First-principles data

Crystal, Symmetry, System, lab value, Theory, Remark, Result
ThTi2O6, C2/m, -, "density = 6.08 g/cm³ (β, brannerite, single crystal, from lattice constants, X-ray)", r2SCAN, -, theoretical density 6.07 g/cm3; cohesion energy 7.21 eV per atom
monoclinic Nb2Mg2O7, C2/m, -, -, r2SCAN, -, theoretical density 3.88 g/cm3; energy above the lowest-energy combination of other phases 65 meV atom⁻¹; cohesion energy 6.22 eV per atom
Fe6Ge5, C2/m, (11-2) surface, -, r2SCAN, -, specific surface energy 1.26 J m⁻²
tetragonal La5SbTe4 (110), I4/mmm, -, -, r2SCAN+rVV10, -, WF 2.97 eV
cubic Co4Mn3Ge, Im-3m, -, -, r2SCAN, -, total magnetic moment per atom 1.63 Bohr magnetons per atom
orthorhombic Al4Ru3Ni, Pmmm, -, -, r2SCAN, -, theoretical density 7.55 g/cm3; energy above the lowest-energy combination of other phases 6 meV atom⁻¹; cohesion energy 5.50 eV per atom; DOS at the Fermi level 0.49 per eV per atom
zinc aluminate spinel, -, "temperature: 300, mass of: Zn, mass: 38.0", -, "Boltzmann equation in r2SCAN, with Zn's mass set to 38", -, "relative coherence contribution to the lattice thermal conductivity at room temperature (BTE, r2SCAN, one element's mass changed) 3.10 %; four-phonon contribution to the total scattering rate of heat-carrying phonons at room temperature with one element's mass modified (BTE, r2SCAN) 2.7 %; mean free path above which phonons carry half of the heat at room temperature (Boltzmann transport equation, r²SCAN, altered mass for one element) 116.3 nm; lattice thermal conductivity along the a axis at room temperature from the Boltzmann transport equation in r2SCAN with the atomic mass of one element changed 34.58 W/(m·K); b-axis lattice thermal conductivity at room temperature (BTE, r2SCAN) with the atomic mass of one element changed 34.58 W/(m·K); κph ∥ c (300 K, phonon BTE, DFT-r2SCAN, modified mass for one element) 34.58 W/(m·K)"
orthorhombic AuLaO3, Pbcm, -, -, G0W0@r2SCAN (with r2SCAN's spin-orbit coupling added), -, "minimum vertical band gap from one-shot GW with spin-orbit coupling 3.62 eV; theoretical ΔEg (direct minus fundamental, SOC-corrected G0W0) 0.00 eV"
trigonal lanthanum borogermanate, P31, -, -, HSE06, -, theoretical Eg 6.07 eV
monoclinic InRb2Te2, P21/c, -, -, DD-RSH-CAM with spin-orbit coupling, -, "theoretical DD-RSH-CAM direct–fundamental gap difference Eg,dir − Eg 0.06 eV"
double perovskite ReBa2LiO6, -, -, -, G0W0@r2SCAN (with r2SCAN's spin-orbit coupling added), -, "minimum vertical band gap from one-shot GW with spin-orbit coupling 3.70 eV; theoretical ΔEg (direct minus fundamental, SOC-corrected G0W0) 0.06 eV"
TiTeS, P3m1, -, -, the RPA on formation and cohesion (on r2SCAN's orbitals), -, RPA cohesive energy 4.28 eV per atom
orthorhombic Fe2Mn3SiC, Cmcm, -, -, "r2SCAN+DMFT at 600 K with a fixed double counting, paramagnetic, from the conductivity under 0.5 eV", -, "ħω_p (DMFT, σ(ω) integrated from 0 to 0.5 eV) 3.71 eV"
AgAlCl4, I-4, (213) surface, -, r2SCAN+rVV10, perhaps lowered by a distortion, specific surface energy 0.21 J m⁻²
LiBa2Sn6, Cmmm, -, -, r2SCAN, -, formation energy per atom -0.41 eV per atom
hexagonal BiCuSr, P63/mmc, -, -, r2SCAN+rVV10, -, average volume per atom 27.1 Å3/atom